At the r2SCAN meta-GGA level, the (01-13) surface of Fe7Co2 (space group P-3m1) shows a surface energy σ of 2.61 J/m2.

At the r2SCAN meta-GGA level, Rh5Nb2(010) (space group Cmmm) shows a surface energy σ of 2.70 J/m2.